Calculated properties

formula & space group & method & net magnetization [μB per atom] \\
\hline
RhPd$_3$H$_4$ & Pm-3m & DFT-PBEsol & 0.00 \\
Cs$_4$Sn$_2$Bi$_3$As & Cm & DFT-r2SCAN & 0.00 \\